Crystal, Space group, Case, Functional, Remark, Result
Ta2Nb2MoSe10, R3m, "neutral V_Se center (site 2 of 10), 45-site supercell", rVV10, -, DOS within ~0.4 eV of EF 0.578 states/eV per atom
Ca3Pt4Si2, C2/m, "neutral Pt vacancy (9-fold site), 27-atom cell", AM05, -, DOS within ~0.4 eV of EF 0.474 states/eV per atom
SrRh2B2N, I4/mmm, "neutral V_N center, 30-site supercell", PBEsol, -, DOS within ~0.4 eV of EF 0.237 states/eV per atom
HfW3N2, P4mm, "F_N center (next to 4 Hf and 2 W), substituted fraction x = 1/8", vdW-DF, -, DOS within ~0.4 eV of EF 0.400 states/eV per atom
Si6CGe5, Pm, "H_Ge center (site 2 of 5), substituted fraction x = 1/20", PBEsol, doubtful: this method may have relaxed the cell to another structure than the given one, DOS within ~0.4 eV of EF 0.172 states/eV per atom
Hf2Zr3TiN6, C2/m, "Ta_Hf center, substituted fraction x = 1/6", r2SCAN+rVV10, -, DOS within ~0.4 eV of EF 0.361 states/eV per atom
YCu3P2, C2/m, -, PBEsol, -, DOS within ~0.4 eV of EF 0.252 states/eV per atom; isotropic shear modulus μ (Hill approximation) 39.34 GPa; E_VRH 105.1 GPa; Hill-averaged Poisson ratio 0.336; longitudinal sound velocity vl (polycrystalline) 4.926 km/s; shear sound speed (polycrystalline) 2.450 km/s
IrCo5, P-62m, "Zn_Co center (next to 9 Co and 3 Ir), substituted fraction x = 1/30", PBEsol, -, DOS within ~0.4 eV of EF 1.198 states/eV per atom; DOS spin polarization near EF -11.55 %; largest local spin magnetic moment μ_spin 1.691 Bohr magnetons
BaLa4FeCu4O13, P4/m, "neutral O vacancy (next to 2 Fe), 46-atom cell", SOGGA, -, DOS within ~0.4 eV of EF 0.242 states/eV per atom; DOS spin polarization near EF -30.66 %; largest local spin magnetic moment μ_spin 3.094 Bohr magnetons
NiCu3, C2/m, "neutral O interstitial, 32-atom cell", HSE06, -, DOS within ~0.4 eV of EF 0.259 states/eV per atom
ZrTa2Si2, P4/mbm, "Hf substituting for Zr, 1 in 6", r2SCAN, -, DOS within ~0.4 eV of EF 0.280 states/eV per atom
NbPt, P4/mmm, "Mn_Nb center, substituted fraction x = 1/16", r2SCAN, -, DOS within ~0.4 eV of EF 0.606 states/eV per atom; DOS spin polarization near EF 1.79 %; M_tot per cell 3.282 Bohr magnetons; largest local spin magnetic moment μ_spin 3.876 Bohr magnetons
NbW3S3Se5, Cm, "neutral V_W center (site 2 of 3), 24-site supercell", rMS-RPBEl, "doubtful: the cell, or its vacuum, may be too small for this result", DOS within ~0.4 eV of EF 0.150 states/eV per atom
rock-salt ScSe, Fm-3m, "N substituting for Se, 1 in 16", LDA, -, DOS within ~0.4 eV of EF 0.620 states/eV per atom
SnSi3, P3m1, "neutral Si vacancy (site 5 of 9), 48-atom cell", r2SCAN, -, DOS within ~0.4 eV of EF 0.120 states/eV per atom
Hf2ZrSnSe8, P2/m, "neutral Se vacancy (site 4 of 4), 24-atom cell", rVV10, -, DOS within ~0.4 eV of EF 0.387 states/eV per atom
Ca2LaCu4Ga2, C2/m, "neutral V_Cu center (10-fold site), 27-site supercell", r2SCAN+rVV10, -, DOS within ~0.4 eV of EF 0.561 states/eV per atom
W2TiMoTe8, P3m1, "Cr_W center (site 1 of 2), substituted fraction x = 1/6", rVV10, -, DOS within ~0.4 eV of EF 0.324 states/eV per atom; DOS spin polarization near EF -5.09 %; M_tot per cell 0.102 Bohr magnetons; largest local spin magnetic moment μ_spin 1.101 Bohr magnetons
La3Au8Al3, P-1, "neutral V_Al center (5-fold site), 28-site supercell", HSE06, -, DOS within ~0.4 eV of EF 0.438 states/eV per atom
TaNbWAl9, Fmm2, "neutral Ta_Al center (next to 8 Al, 1 Nb, 1 Ta and 2 W), 36-site supercell", r2SCAN+SOC, -, DOS within ~0.4 eV of EF 0.261 states/eV per atom
Mn3AuN, Pm-3m, -, PBEsol, not the ground state, DOS within ~0.4 eV of EF 0.744 states/eV per atom; DOS spin polarization near EF -10.66 %; largest local spin magnetic moment μ_spin 2.883 Bohr magnetons
Hf2NbCr2N5, R3m, "C substituting for N (next to 3 Hf and 3 Nb), 1 in 20", r2SCAN, -, DOS within ~0.4 eV of EF 0.285 states/eV per atom; DOS spin polarization near EF 14.98 %; M_tot per cell 21.29 Bohr magnetons; largest local spin magnetic moment μ_spin 2.594 Bohr magnetons
Ni3Cu3Al2, P3m1, "Sn_Al center (next to 6 Al and 6 Cu), x_Sn = 25%", LDA, -, DOS within ~0.4 eV of EF 0.854 states/eV per atom; DOS spin polarization near EF -32.49 %; M_tot per cell 2.275 Bohr magnetons; largest local spin magnetic moment μ_spin 0.568 Bohr magnetons
Ti3Si, Pm-3n, "Hf_Ti center, substituted fraction x = 1/24", vdW-DF-C09, -, DOS within ~0.4 eV of EF 1.394 states/eV per atom